{"compound": "Zr2RhPt3Si4", "space_group": "No. 115", "method": "DFT-r2SCAN", "DOS(E_F) (with SOC) [per eV per atom]": 0.24, "atomisation energy per atom including spin-orbit effects [eV per atom]": 6.07}